With r2SCAN, we obtain for a Zn atom (bonded to 4 O; 3.30 Å from the defect) at interstitial H (charge -1; as H on metal; nearest metals Ga at 1.6 Å, Zn at 1.8 Å, Zn at 2.9 Å, Zn at 3.2 Å and Zn at 3.3 Å) in am-InGaZnO₄ (remark: such values missed their lab check; a learned potential made the glass; the structure isn't a minimum in HSE06; usually not the lowest form at this charge; the sign means little, as η is near 1) a quadrupole coupling C_Q of ⁶⁷Zn of 14.0 MHz and a field-gradient asymmetry η of 0.92.